crystal; symmetry; case; experimental value; method; remark; result
3C-SiC; F-43m; B on C's site, in its lowest form at each charge; -; HSE; not checked against measurements; "change in formation energy at a hydrostatic volume change of -1.5% (charge 0) 106 meV; change in formation energy at a hydrostatic volume change of +1.5% (charge 0) -105 meV; change in formation energy at -2% biaxial strain in the (001) plane in the most favourable orientation (charge 0) 77 meV; change in formation energy at +2% biaxial strain in the (001) plane in the most favourable orientation (charge 0) -292 meV; change in formation energy at +1% strain under uniaxial stress along [110] in the most favourable orientation (charge 0) -74 meV"
perovskite SrTiO3 with 1 Sc and 1 Ta both substituting for Ti per 8 formula units; -; minimum-energy configuration among those sampled, fully optimized, P1 symmetry, a ≤ b ≤ c in pseudocubic notation, monodomain, clamped-cell response at 0 K; -; r²SCAN+rVV10 with PBEsol's Born charges and ε∞; "this method missed its lab check; a very soft mode makes the permittivity uncertain along one axis; functionals give different space groups; the cell is polar, so this may be a frozen ferroelectric's response; omits the quantum motion that keeps real SrTiO3 non-polar"; "mean static permittivity 168; static permittivity along a 197; static permittivity along b 232; static permittivity along c 73.8"
polar Pca2₁ orthorhombic Hf0.5Zr0.5O2; -; biaxially strained (-3%) (011) film, one Hf16Zr16O64 special quasi-random supercell, monodomain state, direction 1 the long axis and direction 3 the polar axis, with P measured from fluorite; -; r²SCAN; not checked against measurements; "piezoelectric constant e33 -1.52 C/m²; piezoelectric constant e31 -0.84 C/m²; piezoelectric constant e32 -1.37 C/m²; piezoelectric constant e15 0.04 C/m²; piezoelectric constant e24 1.02 C/m²"
OsAl; Pm-3m, #221; C at a vacancy trap on the Os sublattice, C coordinated by 2 Al and 3 Os; -; PBEsol on rescaled r²SCAN geometries; not checked against measurements; "binding energy of interstitial C to the vacancy (positive if they attract, without zero-point energy) 0.15 eV; binding energy of interstitial C to the vacancy (positive if they attract, with zero-point energy from r2SCAN) 0.15 eV"
wurtzite GaN with 25% Sc on the cation sublattice, the Sc atoms filling neighboring basal planes in turn; -; fully relaxed Ga36Sc12N48 supercell, single-domain; -; HSE; not checked against measurements; "piezoelectric constant e33 0.80 C/m²; piezoelectric constant e31 -0.33 C/m²; piezoelectric constant e15 -0.39 C/m²; piezoelectric constant e31,f of a clamped film -0.59 C/m²"
H2O adsorbed on hydroxylated wurtzite ZnO(10-10), with 3.0 terminal OH, 3.0 bridging OH and 3.0 H2O per nm²; -; coverage 0.75 per nm², intact; -; ωB97M-V//r²SCAN+rVV10; not checked against measurements; adsorption energy (negative if bound) -0.54 eV
Mo(110) (clean surface); -; "HfCl4 adsorbed on a full inhibitor layer of acetic acid (bound by AcOH → C2H3O* + O* + ½ H2; 3.9 per nm²), lateral cell area: 1.54 nm²"; -; transition-state theory on rev-vdW-DF2//r²SCAN+rVV10; "not checked against measurements; with estimated vibrations"; "Arrhenius activation energy of molecular desorption (250 °C) 1.33 eV; log10 of the rate constant of molecular desorption in s⁻¹ (150 °C) 1.3; log10 of the rate constant of molecular desorption in s⁻¹ (250 °C) 4.3; log10 of the rate constant of molecular desorption in s⁻¹ (350 °C) 6.4"
isolated neutral Cl–Ti diatomic system; -; lowest potential curve found, separated-atom asymptote set to zero; -; scalar-relativistic MP2; not checked against measurements; "interaction energy (1.1 Å apart) 48.44 eV; interaction energy (1.2 Å apart) 31.32 eV; interaction energy (1.3 Å apart) 19.35 eV; interaction energy (1.4 Å apart) 11.21 eV; interaction energy (1.5 Å apart) 5.809 eV; interaction energy (1.8 Å apart) -1.910 eV"
isolated neutral Li–Fe diatomic system; -; CM-frame energies, classical scattering off the repulsive wall of the lowest electronic state found; -; scalar-relativistic PBE0; not checked against measurements; "momentum-transfer cross section (at 100 eV) 1.45 Å²; momentum-transfer cross section (at 300 eV) 0.729 Å²; momentum-transfer cross section (at 1000 eV) 0.298 Å²; momentum-transfer cross section (at 3000 eV) 0.113 Å²"
hydroxylated anatase TiO2(001), with 4.7 terminal OH per nm²; -; etch step *Ti + *OH + HCl(g) + H2O(g) → *Ti-Cl + H2O(g) + H2O(g) (HCl turning OH into H2O, with H2O as the proton's relay), 1.28 nm² cell; -; HSE06-D3(BJ)//r²SCAN+rVV10; "not checked against measurements; a barrierless path may exist; a higher saddle may lie on the way; the saddle covers only a later part of the step"; "activation barrier (from the start of the path) 0.18 eV; transition-state energy (relative to the separated reactants) -1.03 eV; overall barrier (largest rise from any state to a later one, desorption included) 1.28 eV"
amorphous InGaZnO4 with 6.9 OH groups/nm²; -; "N atom (in H8NSi3; bonded to 3 Si) of reacted trisilylamine (split into H8NSi3 (on O) and H (on Ga)), adsorbed at a surface density of 0.86 × 10¹⁴ per cm²"; -; r²SCAN ΔSCF on r²SCAN+rVV10 geometries; "its lab check passed, but had no case like this; one small patch, and a learned potential made the glass; the surface is metastable, as it has a lower form; other products may be lower"; core-level N 1s binding energy (from the vacuum level of the adsorbate-free surface, calibrated to one measured line) 402.65 eV
B at the Σ7 (0001) twist grain boundary in hcp Ru; -; solute coverage of one atom per 1.33 nm²; -; r²SCAN; not checked against measurements; free-surface segregation energy from an interstitial site in bulk Ru (negative if bound) (solute at its most stable site on either fracture surface) -1.16 eV
bare Pt(111) slab; -; "Ru atom (in O3Ru; bonded to 3 O, and to Pt of the surface) of the adsorbed product of the step RuO4 → RuO3* + O*, adsorbed at a surface density of 0.94 × 10¹⁴ per cm²"; -; r²SCAN+rVV10; "the program warned about the relaxation's electronic state; the product may have lower forms"; "shortest bond length Ru-O 1.67 Å; longest bond length Ru-O 1.79 Å; bond length Ru-Pt (to the surface) 2.54 Å; height above the adsorbate-free surface's top heavy atom 2.3 Å"
gas-phase negative ion formation via e⁻ + PO2F → PO2⁻ + F; -; -; -; B2GP-PLYP-D3(BJ)//ωB97X-D3(BJ); not checked against measurements; thermochemical threshold energy at 0 K 1.74 eV
amorphous Al2O3 with 7.2 OH/nm²; -; "reaction [C2H5O]* + Mo(CO)6 → [C2H5O]Mo(CO)5* + CO at a full inhibitor layer of ethanol (bound by EtOH + OH* → C2H5O* + H2O; 5.4 per nm²), at a gas pressure of 10 Pa, in a 1.11 nm² simulation cell"; -; transition-state theory on optB88-vdW//r²SCAN+rVV10; "not checked against measurements; one patch of a glass that a learned potential made; the slab has a lower form; with estimated vibrations"; "log10 of the net rate per site in s⁻¹, ignoring competing reactions (150 °C) -13.1; log10 of the net rate per site in s⁻¹, ignoring competing reactions (250 °C) -10.7; log10 of the net rate per site in s⁻¹, ignoring competing reactions (350 °C) -9.0"
amorphous oxide of In and Ga in the atomic ratio 1:2; -; "Ga atom (bonded to 5 O; 3.84 Å from the defect) at an O vacancy (charge 0; the missing O was bonded to 1 In and 2 Ga; nearest metals Ga at 1.6 Å, Ga at 1.7 Å, In at 2.2 Å, In at 3.3 Å and Ga at 3.5 Å)"; -; HSE06 on r²SCAN geometries; "such values missed their lab check; a learned potential made the glass"; quadrupole coupling C_Q of ⁷¹Ga 19.1 MHz
the gas-phase reaction BH2N(CH3)2 → BN(CH3)2 + H2; -; -; -; transition-state theory on ωB97M-V//PBE0-D3(BJ) with Lindemann falloff; this method missed its lab check on main-group rates; log10 of the rate constant in s⁻¹ (300 °C, in 100 Pa of N2) -21.1
otherwise H-covered Si(110); -; band of the scissor of SiH2 bonded to Cl and Si (one mode per cell) at the reacting site before the step SiH2Cl* → SiH* + HCl(g) (at two bonded surface atoms (Si-SiH2Cl and Si-H)), 1.3 nm² cell; -; GGA-PBEsol; "not checked against measurements; rough, from few k-points"; infrared intensity (per cell, summed over both in-plane directions) 230 km/mol
CH2CCH2* on the Si-terminated RhSi(011) surface (MnP structure type, axes b < a < c); -; -; -; optB88-vdW//rev-vdW-DF2; the same calculation in rev-vdW-DF2 missed its lab check on binding energies; "harmonic free energy of adsorption at 10 Pa (200 °C) -0.39 eV; harmonic free energy of adsorption at 10 Pa (300 °C) -0.11 eV; harmonic free energy of adsorption at 10 Pa (400 °C) 0.16 eV"
BaTiO3; P4mm, #99; tetragonal perovskite structure, in shear on (001) along [010], other stresses relaxed; -; r²SCAN; in r2SCAN the structure is unstable, or nearly so, even before it's strained; "distance between the Ti-O neighbours that the load stretches most (at 10.5% shear strain) 2.211 Å; distance between the Ti-O neighbours that the load stretches most (at 12.2% shear strain) 2.198 Å; distance between the Ti-O neighbours that the load stretches most (at 13.1% shear strain) 2.190 Å; distance between the Ti-O neighbours that the load stretches most (at 14% shear strain) 2.182 Å; distance between the Ti-O neighbours that the load stretches most (at 15.8% shear strain) 2.162 Å; distance between the Ti-O neighbours that the load stretches most (at 17.5% shear strain) 2.144 Å"
the gas-phase dissociative ionization e⁻ + GeMe3(tBu) → GeMe2(tBu)⁺ + CH3 + 2 e⁻; -; -; -; B2GP-PLYP-D3(BJ)//ωB97X-D3(BJ); not checked against measurements; thermochemical threshold energy at 0 K 9.48 eV
amorphous Ga-Zn oxide (Ga:Zn = 1:1); -; "O atom (neighbours Ga at 1.81 Å (which has 4 O), Ga at 1.85 Å (3 O), Ga at 1.92 Å (5 O); 3.21 Å from the defect) at an O vacancy (charge +1; the missing O was bonded to 2 Ga and 2 Zn; nearest metals Ga at 1.7 Å, Zn at 2.0 Å, Ga at 2.5 Å, Zn at 2.7 Å and Zn at 2.9 Å)"; -; LAK on r²SCAN geometries; "not checked against measurements; a learned potential made the glass; this form is never the stable one in HSE06"; "isotropic ¹⁷O hyperfine coupling -29.1 MHz; principal ¹⁷O hyperfine value (smallest in size) -20.1 MHz; principal ¹⁷O hyperfine value (middle in size) -20.3 MHz; principal ¹⁷O hyperfine value (largest in size) -47.0 MHz"
dissociative electron ionisation of an isolated RuI2(CO) molecule giving neutral RuI(CO), I⁺ and 2 outgoing electrons; -; -; -; PBE0-D3(BJ)//ωB97X-D3(BJ); "not checked against measurements; includes a large, rough spin-orbit shift; a ground state's spin is unsure"; thermochemical threshold energy at 0 K 12.88 eV
amorphous In-Ga-Zn oxide (In:Ga:Zn = 2:2:1); -; Zn atom (bonded to 5 O at 1.94 to 2.08 Å), defect-free, quenched sample 7; -; r²SCAN; "such values missed their lab check; a learned potential made the glass"; "quadrupole coupling C_Q of ⁶⁷Zn 19.8 MHz; field-gradient asymmetry η 0.58"
WOBr3(a) → WOBr2(a) + Br(a) on the W(110) facet; -; -; -; harmonic transition-state theory on r²SCAN+rVV10//rev-vdW-DF2; "the same calculation in rev-vdW-DF2 missed its lab check on barriers; a bond is so stretched that an adsorbate may be little more than its pieces; the barrier may be too low, as DFT didn't follow the whole path; the path may not begin at the reactant's pose; DFT didn't follow the whole path"; "log10 of the forward rate constant in s⁻¹ (200 °C) 11.5; log10 of the forward rate constant in s⁻¹ (300 °C) 11.7; log10 of the forward rate constant in s⁻¹ (400 °C) 11.8"
vacant O site near the interface of amorphous Al2O3 on bixbyite-phase In2O3(001); -; 0.0 Å into the amorphous Al2O3 from interface 2, total charge 0, reaction: the O vacancy + H2 → 2 H on its cations; -; r²SCAN; "one path at one site in one model; not checked against measurements"; "forward barrier 0.30 eV; reverse barrier 0.68 eV; reaction energy (final less initial state) -0.38 eV"
dried amorphous SiO2, with strained, exposed Si and 1.4 free OH per nm²; -; "C atom (in C9H24N3Zr; bonded to 2 H, N and C; C-N 1.47 Å, C-C 1.53 Å) of reacted Zr(NEtMe)4 (split into C9H24N3Zr (on O and Si) and C3H8N (on Si)), coverage 0.69 per nm²"; -; r²SCAN ΔSCF on r²SCAN+rVV10 geometries; "not checked against measurements; one small patch, and a learned potential made the glass; the surface is metastable, as it has a lower form; other products may be lower"; "core-level C 1s binding-energy shift (relative to C bonded to 2 H, N and C in gaseous Zr(NEtMe)4) -0.43 eV; initial-state part of the C 1s shift (relative to C bonded to 2 H, N and C in gaseous Zr(NEtMe)4) 0.25 eV; final-state (screening) part of the C 1s shift (relative to C bonded to 2 H, N and C in gaseous Zr(NEtMe)4) -0.68 eV"
Cu3Pt; Pm-3m, #221; γ-line for a rigid shift of 1/2[1-10] on the (111) plane, interplanar spacing 2.13 Å at the slip plane; -; r²SCAN; not checked against measurements; "unstable stacking fault energy (also relaxed sideways) 312 mJ/m²; fraction of the slip at the energy's maximum (also relaxed sideways) 0.72"
amorphous Ga-Zn oxide (Ga:Zn = 1:5); -; "O atom (bonded to 2 Ga and 1 Zn; 3.82 Å from the defect) at an O vacancy (charge 0; the missing O was bonded to 4 Zn; nearest metals Zn at 1.5 Å, Zn at 1.6 Å, Zn at 2.3 Å, Zn at 2.4 Å and Zn at 3.6 Å)"; -; r²SCAN; "not checked against measurements; a learned potential made the glass; with the core hole its sign may differ"; "initial-state O 1s binding-energy shift (relative to its element's mean in the defect-free film) 0.13 eV; initial-state O 1s binding-energy shift (relative to the same atom without the defect) -0.09 eV"
Si(001)/SiO2/HfO2 structure with aluminum incorporated in the gate dielectric; -; "Si dangling bond (backed by three Si) (charge -1; 0.4 Å into the Si from the Si/SiO2 interface at the channel's lower face; nearest its centre are Si at 0.0 Å, Si at 2.3 Å and Si at 2.4 Å) in a stack"; -; PBEsol on HSE06 geometries; "atoms' shifts narrowly missed their lab check; one small model of the interface"; "initial-state Si 2p binding-energy shift caused by the defect (one atom 0.0 Å from the defect's centre) -0.89 eV; initial-state Si 2p binding-energy shift caused by the defect (one atom 2.3 Å from the defect's centre) -0.41 eV; initial-state Si 2p binding-energy shift caused by the defect (one atom 2.4 Å from the defect's centre, the lower in value of 2 sorts there) -0.49 eV; initial-state Si 2p binding-energy shift caused by the defect (one atom 2.4 Å from the defect's centre, the higher in value of 2 sorts there) -0.42 eV; initial-state O 1s binding-energy shift caused by the defect (one atom 3.2 Å from the defect's centre) -0.40 eV; initial-state O 1s binding-energy shift caused by the defect (one atom 3.3 Å from the defect's centre) -0.16 eV"
an isolated pair of neutral Zr and Cs atoms; -; lowest electronic state found, the interaction energy over the bare nuclei's repulsion; -; scalar-relativistic r²SCAN; "not checked against measurements; r2SCAN's free Zr atom has a configuration that isn't the lowest in CCSD(T)"; "screening function (1.8 Å apart) 0.000817; screening function (2 Å apart) 0.000407; screening function (2.2 Å apart) 0.000185; screening function (2.4 Å apart) 7.11e-05; screening function (2.6 Å apart) 9.85e-06; screening function (2.8 Å apart) -2.55e-05"
AlN; -; -; formation enthalpy = -318 kJ/mol (298.15 K); rev-vdW-DF2; not checked against measurements; formation energy -1.55 eV per atom